First-principles data

PBEsol+SOC predicts that rhombohedral bismuth ferrite has a maximum atom-resolved spin moment of 3.638 μB and a maximum on-site orbital magnetic moment (absolute value) of 0.025 μB. Experiment gives it an ordered moment of 3.75 μB (R3c, for Fe).
rigid-ion Morse (force field) predicts that zirconium titanate (ZrTiO4) (C2) (+1.5% equibiaxial strain in (001)) (remark: doubtful) has an E_strain of 7.074 meV atom⁻¹ and a mean biaxial stress (tension positive) of 5.792 GPa.